First-principles data

IrSnAs (#14); DFT-r2SCAN; PDOS(EF) of iridium 5d orbitals per eV per atom of Ir: 0.33; PDOS(EF) of tin 5s orbitals per eV per atom of Sn: 0.027; PDOS(EF) of tin 5p orbitals per eV per atom of Sn: 0.34; PDOS(EF) of arsenic 4s orbitals per eV per atom of As: 0.024; PDOS(EF) of arsenic 4p orbitals per eV per atom of As: 0.36
Mg3MnAu6 (P21/m); DFT-r2SCAN; PDOS(EF) of manganese 3d orbitals per eV per atom of Mn: 0.38; PDOS(EF) of gold 5d orbitals per eV per atom of Au: 0.063